crystal & space group & system & functional & remark & result \\
\hline
amorphous In-Ga-Zn oxide (In:Ga:Zn = 1:2:1) & - & O atom (bonded to 1 In, 1 Ga and 1 Zn; 3.54 Å from the defect) at interstitial H (charge -1; as H on metal; nearest metals Ga at 1.6 Å, Zn at 2.2 Å, Zn at 2.6 Å, Ga at 3.1 Å and Ga at 3.2 Å) & LAK on r²SCAN geometries & such values missed their lab check; a learned potential made the glass; usually not the lowest form at this charge; includes a lasting rearrangement of the glass & ¹⁷O C_Q 5.71 MHz \\
Ni$_{2}$Al$_{3}$ & No. 164 & copper on the aluminum site, energetically preferred site among the inequivalent ones & optB86b-vdW on r²SCAN geometries & not checked against measurements & solution energy of Cu relative to bulk Cu and bulk Al 1.28 eV \\
HCHO* → HCO* + H* on ethylbenzene-precovered Mo(110) (1.7 molecules/nm²) & - & 1.75 nm² cell, PhEt: ethylbenzene & rev-vdW-DF2 & this method missed its lab check on clean surfaces' barriers; the search may have missed a lower arrangement of the layer & transition-state energy relative to the adsorbed reactant 0.39 eV; activation barrier for the back reaction starting from separately adsorbed products 0.88 eV \\
gas-phase dissociative electron attachment e⁻ + La(NEtMe)2(OH) → La(NEtMe)(OH) + NEtMe⁻ & - & - & ωB97M-V//ωB97X-D3(BJ) & not checked against measurements & thermodynamic energy threshold E$_{thr}$ at 0 K 2.87 eV \\
an O vacancy with added F near the interface of monoclinic HfO2(001) on amorphous SiO2 & - & 6.2 Å into the amorphous SiO2 from interface 1 & HISS & one site in one model; includes a wider rearrangement of the stack; not checked against measurements & passivation reaction energy (negative if exothermic) exchanging atoms with F2 molecules (Fermi level at mid-gap of monoclinic HfO2) -2.64 eV; passivation reaction energy (negative if exothermic) from HF, releasing 1/2 H2 (Fermi level at mid-gap of monoclinic HfO2) 0.40 eV \\
fluorinated α-Al2O3(0001), with 10.2 F per nm² & - & top Al atom (originally bonded to 3 F and 3 O) carrying 3 dmae (the surface has 3 F fewer; dmae = 2-dimethylaminoethoxide), in a rebuilt form of the surface, 1.37 nm² cell & r²SCAN+rVV10 & the surface has many rebuilt forms, and lower ones may exist & Bader atomic charge of Al 2.60 e; total net charge on the ligands (Bader) -2.51 e; Al atom outward displacement 0.04 angstrom; minimum bond length of the Al atom to the surface 1.84 angstrom; number of unbroken bonds between the Al atom and the surface 3 \\
AlSb & F-43m & Ir on Al's site & DD-RSH-CAM & - & lowest thermodynamically stable charge state -2 e \\
cyclo[C(CH$_{3}$)(NCH$_{3}$)N(CH$_{3}$)Si]* → SiN(C(CH$_{3}$)(NCH$_{3}$))(CH$_{3}$)* over the (111)-oriented Ni surface & - & - & harmonic transition-state theory on optB88-vdW//rev-vdW-DF2 & the same calculation in rev-vdW-DF2 missed its lab check on barriers; a bond is so stretched that an adsorbate may be little more than its pieces; the saddle has no imaginary mode on a rigid slab & base-10 logarithm of the forward reaction rate constant in s⁻¹ at 200 °C 12.1; base-10 logarithm of the forward reaction rate constant in s⁻¹ at 300 °C 12.2; base-10 logarithm of the forward reaction rate constant in s⁻¹ at 400 °C 12.2 \\
HfF$_{4}$(100) with one added HfF$_{4}$ unit & - & reaction Hf* + CO(g) → Hf(CO)* at the added Hf atom (originally bonded to 6 F), 1.52 nm² supercell & HSE06-D3(BJ)//r²SCAN+rVV10 & not checked against measurements & ΔE of ligand uptake -0.52 eV \\
bixbyite Y$_{2}$O$_{3}$ & - & nitrogen–nitrogen complex (N$_\text{O}$–N$_\text{O}$), charge +3, spin 1/2, about C1 symmetry, nucleus: Y with 5 O at 2.13 to 2.29 Å and 1 N at 2.58 Å, 2.58 Å from the atom with the most spin & PBEsol on HSE06 geometries & - & Voronoi spin population of the atom 0.017 electrons \\
Al & No. 225 & bromine interstitial defect, Br absorbed from Br$_{2}$ gas into its preferred site, coordinated to 4 Al & PBEsol on rescaled r²SCAN geometries & not checked against measurements; the small cell strains the interstitial, raising its energy & energy of solution ΔE$_{sol}$ (ZPE not included) 3.91 eV; solution energy including r2SCAN zero-point energy 3.94 eV \\
4H-SiC & No. 186 & tungsten on the carbon site, 4H, hexagonal C site, q=+3, 1 unpaired e⁻, W displaced into a vacancy–interstitial pair-like geometry & GGA-PBEsol & from a small supercell, whose images affect the defect strongly & d(W–C) for the 2 closest C neighboring W or its starting site 2.17 angstrom; longitudinal force constant between W and each of the 2 nearest C atoms neighboring it or its starting site 11.3 eV/Å²; closest W···Si contact distance among Si atoms adjacent to W or to its site before relaxation 2.25 angstrom; stretching constant k(W–Si) for the nearest Si among atoms neighboring W or its starting site 18.8 eV/Å²; d(W–Si) for the 2nd–3rd closest Si neighboring W or its starting site 2.36 angstrom; W–Si stretching force constant for the 2nd to 3rd nearest Si atoms among the neighbors of W and of its initial site 12.0 eV/Å² \\
otherwise adsorbate-free Ge(001)-(2×1) & - & reaction CH2* → CH* + H* (decomposition of an adsorbed fragment; the group's H moves to a surface Ge atom that is bonded to its site) bridging neighbouring atoms of two dimers in one row (Ge and Ge), 2.56 nm² supercell & rev-vdW-DF2//r²SCAN+rVV10 & r2SCAN+rVV10 missed its lab check on barriers; other bonds change too; the surface rearranged as it relaxed & energy barrier of the reverse step 1.93 eV \\
amorphous indium gallium oxide with an atomic In:Ga ratio of 2:1 & - & O atom (bonded to 2 In and 2 Ga; 3.51 Å from the defect) at an O vacancy holding two H (charge +2; as one H on metal and a hydroxyl; the missing O was bonded to 1 In and 2 Ga; nearest metals Ga at 1.8 Å, Ga at 2.0 Å, In at 2.6 Å, In at 3.3 Å and In at 3.3 Å) & r²SCAN & such values missed their lab check; a learned potential made the glass; includes a lasting rearrangement of the glass & ¹⁷O C_Q 2.17 MHz; η$_{Q}$ 0.53 \\
hydrogen-terminated silicon (110) surface (one H per topmost atom) after uptake of 3.2 HF per square nanometer & - & recoil ejection of SiH2F from the surface, SiH$_{2}$F group with 1 Si–Si back-bond and its Si at 0.95 Å below the outermost atom, launched as a whole along the outward normal, 1.25 nm² surface cell, T = 0 K & HSE06 on r²SCAN geometries & the same calculation in r2SCAN missed its lab check on differences between elements' cohesive energies & rigid separation energy of neutral SiH$_{2}$F from the surface (no atoms relaxed) 3.02 eV \\
Ge$_{4}$Se$_{3}$S & No. 2 & tungsten on the germanium site, ordered alloy, host site 2i (neighbors: 1 × S, 2 × Se, ⟨d⟩ = 2.53 Å) & DD-RSH-CAM & - & minimum W–S interatomic distance in charge state +1 2.42 angstrom; W displacement from the ideal lattice site, charge state +1 0.79 angstrom; minimum W–S interatomic distance in charge state 0 2.44 angstrom; W displacement from the ideal lattice site, charge state 0 0.84 angstrom; minimum W–S interatomic distance in charge state -1 2.45 angstrom; W displacement from the ideal lattice site, charge state -1 0.88 angstrom \\